Computed values

r²SCAN predicts that RhSn3 in Cmce has a reflectance (450 nm) of 58 %, a reflectance (550 nm) of 60 %, a reflectance (633 nm) of 60 % and a reflectance (650 nm) of 59 %.